crystal; symmetry; system; method; remark; total spin magnetic moment of the cell [Bohr magnetons]; maximum site-projected spin moment [Bohr magnetons]
ScInN2; Pmn21; C_N defect (next to 1 In and 3 Sc), on 1 of 16 sublattice sites; DFT-r2SCAN; -; 1; 0.511
AlB5N6; R3; O substituting for N (site 1 of 4), 1 in 24; DFT-PBEsol; -; 0.999; 0.316
ringwoodite (Mg2SiO4); -; V_Mg⁰ defect, 56-site supercell; r2SCAN+rVV10; -; 2; 0.200
Mg4SnGeSi2N8; P1; neutral Si vacancy (site 1 of 2), 32-atom cell; optB88-vdW; -; 2.003; 0.495
PbFCl; Pmmn; V_Cl⁰ defect, -2% biaxial strain in the (100) plane, 24-atom supercell; r2SCAN+rVV10; -; 1; 0.026
Ge3Si3N8; R3; V_N⁰ defect (next to 3 Ge), 28-site supercell; DFT-PBE; -; 0.969; 0.077
Ge3N4; I-43d; C_N defect, on 1 of 16 sublattice sites; DFT-PBE; -; 1; 0.237
dolomite-type MgCdC2O6; -; Al_C defect, on 1 of 8 sublattice sites; DFT (LDA); doubtful; 0.000; 0.000